PBEsol gives InGaNAs in Pmm2 (-1% biaxial strain in the (100) plane) a cell length a of 3.585 Å, a unit cell dimension b of 3.815 Å, a c-axis length of 5.399 Å, a density ρ of 6.150 g/cm³, a mean distance to the closest neighbouring atom of 2.174 Å and a shortest bond length from N to its first coordination sphere of 2.046 Å.